First-principles data

Calculations on AgMgAuSn (space group F-43m) with revPBE yield a formation energy of -0.20 eV per atom.

With RPBE, we obtain for SnTiSe4 (space group Imma) a density of states within about 0.4 eV of the Fermi level of 0.343 states/eV per atom.